DFT results

[r2SCAN, with independent particles] LiFe6Ge4 (R-3m): extinction coefficient k of the film at 365 nm = 2.52, optical constant n of the film at a wavelength of 365 nm = 2.59
[r2SCAN+rVV10] Ca3YSe4 (Cmmm): D_calc = 4.36 g cm⁻³, ΔE vs. competing phases = 13 meV per atom, E_coh per atom = 4.97 eV per atom, density of states at the Fermi level = 0.24 per eV per atom
[DFT-HSE06] CuCdAlTe3 (Cm): E_f = -0.52 eV per atom
[DFT-r2SCAN] Mn3SiC (Cmcm, No. 63): bulk modulus K = 187 GPa